We ran MACE-MPA-0+D3(BJ) (machine-learned potential) on Cd3 Hg2 Se5 (I$\bar{4}$m2, no. 119) (+2% [100] uniaxial strain) (remark: without LO-TO splitting) and found that its top zone-centre optical mode is 183 cm^-1. When Ga4Al3P4As3 (R3m) is calculated with MACE-MPA-0 (machine-learned potential), the cell volume per atom is 22.0 Å3/atom. We ran PET-MAD-S 1.6 (machine-learned potential) on Pt2 Rh1 Zn1 (P4/mmm, no. 123) and found that its lowest zone-center optical phonon frequency (negative if imaginary) is 99.77 cm^-1. We ran HSE06 on Na2 Pt1 S2 (Immm, no. 71) and found that its lowest zone-center optical phonon frequency (negative if imaginary) is 83.47 cm^-1. When As5 B2 Ga2 In1 (R3m, no. 160) (at 1.5 GPa) is calculated with HISS, the cell volume per atom is 19.4 Å3/atom. When F6 K1 Li1 Zr1 (P312, no. 149) is calculated with SCAN0, the calculated VBM–CBM gap is 10.72 eV. We ran PET-OMAD-S+D3(BJ) (machine-learned potential) on F2 H3 (P1, no. 1) (at 4.5 GPa) and found that its cell volume per atom is 7.8 Å3/atom. When Y4NiCu3 (P4/mmm) is calculated with optB86b-vdW, the ΔH$_f$ is -0.30 eV atom⁻¹. We ran B1WC on Mg5SSe4 (Immm) (+3.6% uniaxial strain along [010]) and found that its calculated smallest direct gap is 2.961 eV. We ran r²SCAN on post-perovskite CaSnO$_3$ (+1% [100] uniaxial strain) and found that its lowest zone-center optical phonon frequency (negative if imaginary) is 89.17 cm^-1, its mean high-frequency relative permittivity is 3.938 and its zero-frequency electronic refractive index (directional average) is 1.984. When Cd1 Mg1 Se2 (P4/mmm, no. 123) (same cell size and shape as CdMgS$_2$) is calculated with HSE06 (remark: doubtful), the calculated VBM–CBM gap is 0.76 eV. When O1 Sc3 Y1 (Pm$\bar{3}$m, no. 221) (at 0.5 GPa) is calculated with PBEsol (remark: without LO-TO splitting), the top zone-centre optical mode is 272 cm^-1. We ran r2SCAN+SOC on Sb1 Sr1 Ti1 (I4/mmm, no. 139) ((110) in-plane biaxial strain of +1%) and found that its density of states N(E) averaged over approximately E$_F$ ± 0.2 eV is 0.946 states/eV per atom, its strain energy E$_s$ is 1.772 meV per atom and its average in-plane stress (σ$_{xx}$ + σ$_{yy}$)/2 (tensile > 0) is 0.998 GPa. As measured, Ag1 Ga1 Se2 (I-42d) has a formation enthalpy of -239.4 kJ/mol, or -0.6203 eV/atom (298 K, EMF). We ran r²SCAN on Ag1 Ga1 Se2 (P$\bar{4}$m2, no. 115) and found that its ΔH$_f$ is -0.51 eV atom⁻¹. We ran PET-OMat-S (machine-learned potential) on Cr3 Rb3 S1 Te5 (Cm, no. 8) and found that its transverse wave speed c$_T$ in a polycrystalline solid is 1.894 km s⁻¹ and its elastic-constant Debye temperature T$_D$ is 202.6 K. We ran HSE06 on Se5 Sn1 Zn4 (Imm2, no. 44) ((001) in-plane biaxial strain of +1%) and found that its calculated smallest direct gap is 1.740 eV. We ran r²SCAN on VFe2Ga (Fm-3m) (remark: without LO-TO splitting) and found that its top zone-centre optical mode is 316 cm^-1. We ran r²SCAN on Cu1 Pd1 (R$\bar{3}$m, no. 166) and found that its cell length a is 4.214 Å, its lattice constant c is 5.160 Å, its D$_{calc}$ is 10.67 g/cc, its average distance from each atom to its closest neighbor is 2.580 Å and its mean interatomic distance between copper and its 8 nearest neighbouring atoms is 2.580 Å. We ran PET-OMAD-S (machine-learned potential) on Mo1 P2 (C2/m, no. 12) and found that its lowest zone-center optical phonon frequency (negative if imaginary) is 178.3 cm^-1. We ran PBEsol on Cu1 Ni4 Pd3 (R$\bar{3}$m, no. 166) and found that its VRH Poisson's ratio is 0.318, its polycrystalline longitudinal sound velocity is 5.530 km s⁻¹, its transverse wave speed c$_T$ in a polycrystalline solid is 2.859 km s⁻¹ and its elastic-constant Debye temperature T$_D$ is 413.1 K. When Ni4InSb (C2/m) is calculated with SOGGA11, the cell volume per atom is 15.2 Å3/atom. When Mo2 Pt2 Se7 Te1 (P3m1, no. 156) (same cell size and shape as Zr$_2$Pt$_2$Se$_7$Te) is calculated with rVV10 (remark: doubtful: two programs disagree under rVV10), the magnetic moment per atom is 0.35 μ_B/atom. When Al2 Co1 Ir1 (Fm$\bar{3}$m, no. 225) is calculated with MACE-MPA-0 (machine-learned potential), the cell volume per atom is 12.8 Å3/atom. When Al4 P3 Sb1 (R3m, no. 160) is calculated with GFN1-xTB (tight binding), the cell volume per atom is 22.2 Å3/atom.